formula & system & theory & remark & result \\
\hline
gaseous AlH(OiPr) & name: hydrido(isopropoxo)aluminium & ωB97M-V//ωB97X-D3(BJ) & not checked against measurements & vertical IP 7.50 eV; adiabatic ionization potential 6.55 eV; EA_v 0.85 eV; adiabatic electron affinity 1.25 eV; VDE (anion) 1.57 eV \\
gaseous tBuF & name: tert-butyl fluoride & r2SCAN-D4//ωB97X-D3(BJ) & this method's mean absolute error is over its lab check's limit & vertical IP 11.00 eV \\
gaseous Hacnac & name: 4-methylamino-3-penten-2-one & CCSD(T)//ωB97X-D3(BJ) & - & vertical IP 7.86 eV; adiabatic ionization potential 7.63 eV \\
gaseous HfCl(NMe2)3 & name: chlorotris(dimethylamido)hafnium & PBE0-D3(BJ)//ωB97X-D3(BJ) & not checked against measurements & vertical IP 7.82 eV; adiabatic ionization potential 7.25 eV \\
gaseous VI4 & name: vanadium tetraiodide & PBE0-D3(BJ)//ωB97X-D3(BJ) & not checked against measurements; the double hybrid and the other functionals disagree & vertical IP 8.18 eV; adiabatic ionization potential 8.22 eV \\
gaseous SiF3(OH) & name: trifluoro(hydroxy)silane & ωB97M-V//ωB97X-D3(BJ) & not checked against measurements & vertical IP 13.75 eV; adiabatic ionization potential 12.74 eV \\
gaseous SiH(OH) & name: hydrido(hydroxo)silicon & r2SCAN-D4//ωB97X-D3(BJ) & not checked against measurements & vertical IP 8.83 eV; adiabatic ionization potential 8.48 eV; EA_v 0.42 eV; adiabatic electron affinity 0.56 eV; VDE (anion) 0.62 eV \\
gaseous PCl2(OSiMe3) & name: dichloro(trimethylsiloxy)phosphine & B2GP-PLYP-D3(BJ)//ωB97X-D3(BJ) & not checked against measurements & vertical IP 9.72 eV; adiabatic ionization potential 8.76 eV; adiabatic electron affinity 0.94 eV; VDE (anion) 3.12 eV \\
gaseous Si(OMe)3 & name: trimethoxosilicon & B2GP-PLYP-D3(BJ)//ωB97X-D3(BJ) & not checked against measurements & vertical IP 7.57 eV; adiabatic ionization potential 5.98 eV; EA_v 0.42 eV; adiabatic electron affinity 1.30 eV; VDE (anion) 2.20 eV \\
gaseous SiF2(NiPr2) & name: (diisopropylamido)difluorosilicon & PBE0-D3(BJ)//ωB97X-D3(BJ) & not checked against measurements & vertical IP 7.81 eV; adiabatic ionization potential 6.72 eV; EA_v 0.69 eV; adiabatic electron affinity 1.61 eV; VDE (anion) 2.45 eV \\
gaseous Ru(EtCp) & name: (ethylcyclopentadienyl)ruthenium & CCSD(T)//ωB97X-D3(BJ) & - & vertical IP 5.48 eV \\
gaseous TaH5 & name: tantalum pentahydride & B2GP-PLYP-D3(BJ)//ωB97X-D3(BJ) & not checked against measurements & vertical IP 11.07 eV; adiabatic IP (cation undergoes rearrangement) 8.46 eV; EA_v 1.06 eV; adiabatic electron affinity 1.27 eV; VDE (anion) 1.54 eV \\
gaseous GaH3(NCMe) & name: (acetonitrile)trihydridogallium & B2GP-PLYP-D3(BJ)//ωB97X-D3(BJ) & not checked against measurements & vertical IP 9.69 eV; adiabatic ionization potential 8.61 eV; adiabatic electron affinity 0.14 eV; VDE (anion) 1.64 eV \\
gaseous Rh(OMe)3 & name: trimethoxorhodium & ωB97M-V//ωB97X-D3(BJ) & not checked against measurements & vertical IP 8.66 eV; adiabatic ionization potential 8.19 eV; EA_v 0.82 eV; adiabatic electron affinity 2.08 eV; VDE (anion) 2.83 eV \\
gaseous MeCpH & name: 1-methylcyclopentadiene & r2SCAN-D4//ωB97X-D3(BJ) & this method's mean absolute error is over its lab check's limit & vertical IP 7.91 eV \\
gaseous GeBr2 & name: dibromogermylene & CCSD(T)//ωB97X-D3(BJ) & - & vertical IP 9.93 eV \\